| Formula | Space group | System | Functional | Conduction band minimum below the vacuum level [eV] |
|---|---|---|---|---|
| CdVO3 | Pnma | (1 0 0) surface, 21.4 Å film | r2SCAN+D3(BJ) | 3.50 |
| ZrSnS4 | - | neutral Sn_Zr in a sheet, 36-atom cell | DFT-r2SCAN | 5.54 |
| Zr2NiS4 | Cm | (0 1 0) surface, 9.1 Å film | SG4 | 4.35 |
| MgV2O6 | C2/c | (0 0 1) surface, 8.1 Å film | PBEsol+U | 5.03 |
| BaGeOsO6 | P312 | (11-20) surface, 10.3 Å film | DFT-r2SCAN | 5.01 |
| Pb2Sn2SeTe3 | R-3m | (10-10) surface, 5.1 Å film | HSE12 | 3.93 |
| alpha-quartz GeO2 | P3121 | (10-11) surface, 10.3 Å film | HISS | 6.02 |
| Si2Te | - | sheet | rVV10 | 4.03 |
| AgGaOS | P21/c | (1 1 0) surface, 9.2 Å film | DFT (LDA) | 4.65 |
| HgTlCl | P4/nmm | (1 0 0) surface, 8.7 Å film | HSE12 | 3.38 |
| Ca2MoO5 | C2 | (1 0 0) surface, 8.6 Å film | DFT-r2SCAN | 2.46 |
| Al3PAs2 | I-4m2 | (1 0 0) surface, 6.0 Å film | BLYP | 4.54 |